First-principles data

Task: estimate the LDA result for ZrTa3Cr8 [No. 115].
Answer: computed energy gap 0.00 eV

Task: estimate the GW (G0W0@PBEsol) result for AlNbO4 [P2/c] (+1% biaxial strain in the (100) plane).
Answer: computed energy gap 4.86 eV

Task: estimate the r²SCAN result for AgZnPO4 [I-4] (+1.6% biaxial strain in the (001) plane).
Answer: computed energy gap 2.38 eV

Task: estimate the HSE06 result for RbAu3Si [R3m] (+0.5% biaxial strain in the (11-20) plane).
Answer: computed energy gap 0.26 eV

Q: What does PBEsol give for Ca3CdF8 [No. 221]?
A: The computed energy gap is 4.99 eV.

In experiments on unstrained NbIr (phase not stated), the band gap is 0 eV (a metal, no gap).
Task: estimate the r²SCAN+SOC result for NbIr [No. 123] ((110)-plane biaxial strain: -1.6%).
Answer: computed energy gap 0.00 eV

Q: What does mBEEF give for L12 Pt3Pb [Pm-3m]?
A: The computed energy gap is 0.00 eV.

Task: estimate the r²SCAN+SOC result for Co2RuSi2 [No. 139] ((001)-plane biaxial strain: +1%).
Answer: computed energy gap 0.00 eV

Q: What does SCAN give for AgCuTlInSe4 [No. 82]?
A: The computed energy gap is 0.00 eV.

Q: What does PBEsol give for V3C2 [No. 167]?
A: The computed energy gap is 0.00 eV.

Task: estimate the HSE06 result for PdAg4Sn [No. 12].
Answer: computed energy gap 0.00 eV

Experiment gives unstrained CsYZnSe3 (orthorhombic, Cmcm) a band gap of 2.41 eV (single crystal, (010) face).
Q: What does r²SCAN50 give for CsYZnSe3 [No. 63] (in the CsYCdSe3 lattice)?
A: The computed energy gap is 5.67 eV.

Q: What does rVV10 give for Sn3PtS6Se2 [No. 156] (+2.4% axial strain along [11-20] at fixed cross-section)?
A: The computed energy gap is 0.00 eV.

Task: estimate the PBEsol result for SrZn2GeSi [I4mm].
Answer: computed energy gap 0.00 eV

Task: estimate the HSE06 result for LaAuO2 [No. 166] (pressure: 4 GPa).
Answer: computed energy gap 3.69 eV

Task: estimate the optB88-vdW result for RbCsCd2As2 [No. 164].
Answer: computed energy gap 0.00 eV

Q: What does B3PW91 give for Ba2SrPbPt2O6 [No. 8] ((010)-plane biaxial strain: +1.6%)?
A: The computed energy gap is 2.23 eV.

In the lab, GaP0.75As0.25 (alloy, F-43m) shows a band gap of 2.12 eV (300 K, indirect, single-crystal epitaxial film, optical measurement).
Q: What does PBEsol give for Ga4P3As [P3m1] (-1% biaxial strain in the (11-20) plane)?
A: The computed energy gap is 0.84 eV.

Task: estimate the r²SCAN result for WAlC2 [No. 156].
Answer: computed energy gap 0.00 eV

Task: estimate the HSE06 result for Na2ZnSiTe4 [I-4].
Answer: computed energy gap 2.42 eV

Task: estimate the HSE06 result for Ga2AlBP4 [No. 111] (in the Ga2AlBAs4 lattice).
Answer: computed energy gap 1.55 eV

As measured, unstrained Mo3Ir (Pm-3n) has a band gap of 0 eV (a metal, no gap).
Task: estimate the HSE12 result for Mo3Ir [No. 223] (under uniaxial strain of +2% in the [111] direction).
Answer: computed energy gap 0.00 eV

Task: estimate the HSE06 result for CdHg2Te3 [No. 119].
Answer: computed energy gap 0.37 eV

Q: What does r²SCAN+rVV10 give for Ga3Al4P6As [No. 160]?
A: The computed energy gap is 1.45 eV.

Task: estimate the PBEsol result for Pd3Ag [No. 12].
Answer: computed energy gap 0.00 eV

Task: estimate the HISS+SOC result for Al5P2AsSb2 [R3m] (-3% biaxial strain in the (0001) plane).
Answer: computed energy gap 0.43 eV

Task: estimate the MS1 result for TiIr2Ga [No. 139].
Answer: computed energy gap 0.00 eV

Task: estimate the MGGAC result for Ca2SnTe3 [No. 71] (under uniaxial strain of +2% in the [010] direction).
Answer: computed energy gap 1.52 eV

Task: estimate the PBEsol result for Ni4Zn3Al [No. 139] (pressure: 5 GPa).
Answer: computed energy gap 0.00 eV

Task: estimate the PBEsol result for Mg3Cd2HgSe6 [P3m1].
Answer: computed energy gap 0.59 eV

Q: What does LDA give for TaWSe2Te2 [No. 156] ((0001)-plane biaxial strain: -0.5%)?
A: The computed energy gap is 0.00 eV.

Task: estimate the HISS result for YCoAl2 [Cmcm] (+1.5% uniaxial strain along [100]).
Answer: computed energy gap 0.00 eV